{"formula": "SrLa2Cu3Ag3", "sg": "P-62m", "xc": "PBEsol", "energy of formation [eV/atom]": -0.16}
{"formula": "K2V2Al2O7", "sg": "Cm", "xc": "PBE+U", "energy of formation [eV/atom]": -2.56}
{"formula": "RbKPb2P2", "sg": "P3m1", "xc": "HSE06", "energy of formation [eV/atom]": -0.31}
{"formula": "Mg2CoCuN2", "sg": "Pmmm", "xc": "PET-OMat-S (machine-learned potential)", "energy of formation [eV/atom]": -0.27}
{"formula": "Mg2NiCu3", "sg": "#166", "xc": "r2SCAN", "energy of formation [eV/atom]": -0.14}
{"formula": "CuBiTe3", "sg": "Cmc21", "xc": "MACE-MPA-0 (machine-learned potential)", "energy of formation [eV/atom]": -0.14}
{"formula": "LaCu3Al2", "sg": "#191", "xc": "HSE06", "energy of formation [eV/atom]": -0.32}
{"formula": "Ge2ZrSnO6", "sg": "#123", "xc": "MACE-MPA-0 (machine-learned potential)", "energy of formation [eV/atom]": -1.63}
{"formula": "KAg3F6", "sg": "#65", "xc": "SOGGA", "energy of formation [eV/atom]": -1.39}
{"formula": "YSc2Sb3", "sg": "#139", "xc": "r2SCAN", "energy of formation [eV/atom]": -1.20}
{"formula": "L21-TiNi2Al", "xc": "HSE06", "energy of formation [eV/atom]": -0.63}
{"formula": "IrPtNi4Si6", "sg": "#25", "xc": "PBEsol", "energy of formation [eV/atom]": -0.57}
{"formula": "InSbTe3", "sg": "Cmc21", "xc": "SevenNet-l3i5+D3(BJ) (machine-learned potential)", "energy of formation [eV/atom]": -0.19}
{"formula": "Hf2S2TeSe", "sg": "#26", "xc": "SCAN+rVV10", "remark": "doubtful: it includes the strain energy of another functional's geometry", "energy of formation [eV/atom]": -1.48}
{"formula": "MnRhNiIn", "sg": "#47", "xc": "r2SCAN", "energy of formation [eV/atom]": -0.35}
{"formula": "Nb4ZrC4", "sg": "I4/m", "xc": "PET-MAD-S 1.6 (machine-learned potential)", "energy of formation [eV/atom]": -0.76}
{"formula": "Pb3SeTe2", "sg": "#71", "xc": "r2SCAN", "energy of formation [eV/atom]": -0.55}
{"formula": "AlPd6Te", "sg": "#123", "xc": "PET-OMat-S (machine-learned potential)", "energy of formation [eV/atom]": -0.42}
{"formula": "Ag2InSbSe4", "sg": "#67", "xc": "PBEsol", "energy of formation [eV/atom]": -0.24}
{"formula": "Li2MgBeN2", "sg": "#160", "xc": "PET-OMat-S (machine-learned potential)", "energy of formation [eV/atom]": -0.67}
{"formula": "MoPt2Cu", "sg": "I4/mmm", "xc": "r2SCAN-L", "remark": "doubtful: it includes the strain energy of another functional's geometry", "energy of formation [eV/atom]": -0.14}
{"formula": "CrNi3Se2S2", "sg": "Cmm2", "xc": "r2SCAN", "energy of formation [eV/atom]": -0.49}
{"formula": "NbTaCr2C4", "sg": "#166", "xc": "PBEsol", "energy of formation [eV/atom]": -0.23}
{"formula": "Hf2Sn3Se10", "sg": "#12", "xc": "vdW-DF2", "remark": "doubtful: it includes the strain energy of another functional's geometry", "energy of formation [eV/atom]": -0.57}